Simulation summary

half-Heusler NbRuSb in F-43m, (110) surface, 10.9 Å film by r2SCAN → ⟨dNN⟩ 2.575 Å, separation of the film's two opposite outermost atomic planes 9.117 Å, smallest interatomic separation 2.461 Å
tetragonal SiS2(110) surface in I-42d, 14.0 Å film by PET-OMAD-S (machine-learned potential) → E_surf 0.67 J/m2
HfZrO4(010) surface in Pmmn, 3.6 Å film by MACE-MPA-0 (machine-learned potential) → E_surf 0.84 J/m2
CoPtAl2 in P4/mmm, (110) surface, 8.5 Å film by PET-OMat-S (machine-learned potential) → E_surf 1.33 J/m2
Ni2GeSi(010) surface in Pmc2_1, 11.5 Å film by PBE → E_surf 1.88 J/m2
Al5InP6(010) surface in Cm, 11.7 Å film by PBE → ionisation energy 5.66 eV
W4Ge3Si5 in Amm2 by optB88-vdW → electronic density of states near the Fermi level (within about 0.4 eV) 0.188 states/eV per atom
Mg14ZnAl in Amm2, neutral Mg vacancy (site 5 of 7), 32-atom cell by PBEsol → electronic density of states near the Fermi level (within about 0.4 eV) 0.404 states/eV per atom
Ga2BSbAs2 in P3m1 by PBEsol → cell volume per atom 21.0 A^3/atom
InSc3N4 in Pmm2, under +2% of biaxial strain in the (001) plane ({10-10} on the underlying hexagonal axes) by PBE0 → computed largest eigenvalue gap in the neighborhood of the Fermi level 2.947 eV, computed gap between the highest occupied and lowest unoccupied levels 2.947 eV
ScSbTe3, point defect Pb(Sc) in a sheet, 1 in 4 by LDA (remark: doubtful: it includes the strain energy of another functional's geometry) → substitution energy E_sub 2.76 eV
NaLiMgMn3O8 in R3m by r2SCAN (remark: doubtful: it includes the strain energy of another functional's geometry) → mixing energy relative to Li2MgMn3O8 and Na2MgMn3O8 in the R-3m structure 7.250 meV per atom
δ-MoN in P6_3mc by r2SCAN → electronic density of states near the Fermi level (within about 0.4 eV) 0.363 states/eV per atom
SnSi2CGe2(010) surface in Imm2, 3.9 Å film by PBE → E_surf 0.69 J/m2
W3MoS4Se4 in Pmm2, Te substituting for Se (site 1 of 2), 1 in 8 by LDA (remark: doubtful: it includes the strain energy of another functional's geometry) → substitution energy E_sub 0.94 eV
GaAl5 in C2/m, (100) surface, 6.0 Å film by PBE+rVV10L → electronic density of states near the Fermi level (within about 0.2 eV) 0.416 states/eV per atom
Hf2Al3(100) surface in Fdd2, 7.1 Å film by PBEsol → electron work function 4.00 eV
FeNiSe2 in P-3m1 by MACE-MPA-0 (machine-learned potential) → C44 23.16 GPa, VRH Poisson's ratio 0.360, vL (polycrystal) 3.517 km s⁻¹, transverse acoustic velocity vT in polycrystalline form 1.646 km s⁻¹, Debye temperature from elastic wave velocities 219.8 K
Ca2BiNbO6 in Amm2, W substituting for Nb, 1 in 4 by HSEsol → computed largest eigenvalue gap in the neighborhood of the Fermi level 2.034 eV, computed gap between the highest occupied and lowest unoccupied levels 1.910 eV, total magnetization of the cell 1 μ_B, maximum spin magnetic moment on a single atom 0.692 μ_B
In4Te3S3 in P1 by optB86b-vdW (remark: doubtful: it includes the strain energy of another functional's geometry) → enthalpy of formation -0.42 eV/atom
PtSTe in P3m1, point defect Bi(Te), 1 in 9 by PBEsol → electronic density of states near the Fermi level (within about 0.4 eV) 0.262 states/eV per atom
Ta3NbC4 in Cmmm, neutral point defect V(Ta) (site 1 of 2), 32-atom cell, from the pure elements by PBE → ΔEf 4.17 eV
Al2TeSe, neutral point defect V(Se) in a sheet, 36-atom cell by PBEsol (remark: doubtful) → ionisation energy 5.21 eV
W in Im-3m by PBE → lattice parameter a 3.182 Å, density 18.96 g/cc, ⟨dNN⟩ 2.755 Å, smallest interatomic separation 2.755 Å; vs expt.: a = 3.158 Å (bcc, 298 K), density 19.3 g/cm³ (cubic)